Computed values

When TlSb$_{4}$F$_{13}$ in I$\bar{4}$ is calculated with r²SCAN, the r²SCAN energy gap without spin-orbit interaction is 5.20 eV.
We ran r2SCAN+rVV10 on Cs$_{6}$OCl$_{4}$ in R$\bar{3}$c and found that its modulus of rigidity (G) is 8.6 GPa, its Young's modulus is 21.9 GPa, its Poisson's ratio σ is 0.27, its volumetric mass density is 3.86 g/cm3, its bulk modulus is 15.6 GPa and its A^U is 0.15.
We ran r²SCAN on LaPt2SnSi in P4/nmm and found that its ε$_{1}$ at 633 nm is -2.0 and its imaginary part of the dielectric constant at a wavelength of 633 nm is 20.
When the 121Sb Mössbauer spectrum of Sr2Pd12Sb7 in P-3 is calculated with r²SCAN, the average Mössbauer isomer shift (IS) referenced to InSb is 1.22 mm/s.
When Rb$_{2}$BaOsO$_{4}$ in I$\bar{4}$ is calculated with r²SCAN, the average Bader volume of Rb is 23.0 Å^3, the average Bader volume of Ba is 25.3 Å^3, the average Bader volume of Os is 19.8 Å^3 and the average Bader volume of O is 15.3 Å^3.
We ran r²SCAN on lithium manganese uranium sulfide (Li3Mn2US6) in C2/m and found that its occupied S 3p band centre relative to the VBM is -2.79 eV.
When Mo$_{2}$RuAl in Immm is calculated with r²SCAN, the free-carrier plasma energy without interband screening is 5.77 eV, the lowest unscreened intraband plasma energy over electric-field directions is 4.01 eV, the lowest plasmon energy is 22.48 eV, the fraction of incident sunlight absorbed by an opaque specimen is 42 %, the visible transmittance T$_{vis}$ at a film thickness of 10 nm is 14 % and the bandwidth of hyperbolic dispersion is 0.00 eV.
When CaZrRh$_{2}$ in P4/mmm is calculated with r²SCAN, the ε$_{1}$ at 633 nm is -3.0 and the imaginary part of the dielectric constant at a wavelength of 633 nm is 12.